According to GGA-PBE, BaZrF6 in Cmcm has a calculated minimum vertical gap between the valence and conduction bands of 6.98 eV. According to r²SCAN+U, TbMnMoO6 in C2/m has a calculated density of 6.42 g/cm^3, a formation energy ΔE_cp relative to the most competing phases of 169 meV atom⁻¹ and a D(E_F) of 0.11 per eV per atom. According to HSE06 hybrid DFT, LuSCl in Pmmn has a calculated bandgap of 3.9 eV. According to r2SCAN meta-GGA, Na3Li4Cu2Cl11 in P-1 has a formation energy of -1.6 eV atom⁻¹.